{"formula": "the gas-phase dissociative electron attachment e⁻ + TeCl → Te + Cl⁻", "xc": "B2GP-PLYP-D3(BJ)//ωB97X-D3(BJ)", "remark": "not checked against measurements", "thermochemical threshold Eth(0 K) [eV]": -0.94}